r²SCAN+rVV10 run on initially bare monoclinic HfO2(-111), after replacing 10.7 O per nm² by 2 F each, 1.31 nm² cell (remark: a rebuilt layer, which a real surface needn't reach) finished: ΔE_vac vs. the unmodified surface (referenced to the potential deep in the slab) = 2.04 eV